Computed values

W at the Σ5 (310)[001] symmetric tilt grain boundary in fcc Cu, substituting on the most compressed Cu site, one solute atom per 0.81 nm² by DFT (r2SCAN) (remark: this method missed its lab check) -> solute segregation energy, referenced to a substitutional site in bulk Cu (negative values favour segregation) 0.39 eV